crystal	space group	method	ratio of absorption cross-section to particle volume for a small sphere suspended in water at wavelengths of 400 to 700 nm [μm²/μm³]	ratio of absorption cross-section to particle volume for a small sphere suspended in water at wavelengths of 700 to 1350 nm [μm²/μm³]
tetragonal SrPdAuIn₂	P4/nmm	DFT (r2SCAN)	29	4.3
orthorhombic CaNi₂Si₃	Cmcm	DFT (r2SCAN)	15	4.5
orthorhombic Ti₃GeN	Cmcm	DFT (r2SCAN)	15	5.4
cubic ZrPt₂Zn	Fm-3m	DFT (r2SCAN)	23	4.1
orthorhombic Hf₂ZrGe	Cmcm	DFT (r2SCAN)	15	4.4
orthorhombic ScAlGe	Cmcm	DFT (r2SCAN)	12	4.2
orthorhombic Sc₂InB₂	Cmmm	DFT (r2SCAN)	15	7.7
Pd2Pt2Cu5	P-1	DFT (r2SCAN)	17	4.0
orthorhombic Sc₂Pd₃Si₄	Cmce	DFT (r2SCAN)	16	5.1
rhombohedral DyMo₆Se₈	R-3	DFT (r2SCAN)	6.9	1.4
orthorhombic Sc₂NbRu₃	Cmmm	DFT (r2SCAN)	9.4	4.6
orthorhombic Zr₄GeC₂	Cmcm	DFT (r2SCAN)	13	6.7
CoIr3	I4/mmm	DFT (r2SCAN)	6.8	2.4
tetragonal Pd₆ZnAl	P4/mmm	DFT (r2SCAN)	15	5.5
orthorhombic Ag₃Ga₂	Pnma	DFT (r2SCAN)	11	2.0
CaPdSn2	Cmcm	DFT (r2SCAN)	16	7.6
Ba2IrNSe	P4/mmm	r2SCAN+rVV10	23	2.5
tetragonal CaAu₄Al₈Si	I4/mmm	DFT (r2SCAN)	17	6.9
rhombohedral CeHf₃N₄	R-3m	DFT (r2SCAN)	43	5.1
cubic DyBe₁₃	Fm-3c	DFT (r2SCAN)	15	8.3
Hf4CuC3	P63/mmc	DFT (r2SCAN)	17	5.5
tetragonal Ni₅SbP	P4/mmm	DFT (r2SCAN)	19	5.7
tetragonal Sn₅AsSe₄	I4/m	r2SCAN+rVV10	8.6	2.7
PdSeS	C2/m	DFT (r2SCAN)	14	3.0